Computed values

Within r2SCAN+rVV10, Cr(110) deposited on Ga₂O₃(0001) (corundum type) is found to have a spacing of 1.90 Å. Within r2SCAN+rVV10, Ni(111) deposited on C(111) (diamond type) is found to have a spacing of 1.86 Å.